Computed values

## Ga2S3 (space group Cmc21, #36)
r2SCAN+rVV10, without spin-orbit coupling, at 300 K results
density-of-states mass of the electrons: 0.42 mₑ
density-of-states mass of the holes: 3.90 mₑ

## Ba4BeO5 (space group P21, #4)
DFT-r2SCAN results
volume: 19 Å³ per atom